DFT results

Compound; Space group; Method; Ca 3d projected DOS at the Fermi level (states/eV per Ca atom); Pt 5d projected DOS at the Fermi level (states/eV per Pt atom); Sb 5s projected DOS at the Fermi level (states/eV per Sb atom); Sb 5p projected DOS at the Fermi level (states/eV per Sb atom); O 2p projected DOS at the Fermi level (states/eV per O atom)
CaPtSbO6; P-31c; r²SCAN; 0.038; 1.43; 0.016; 0.034; 0.46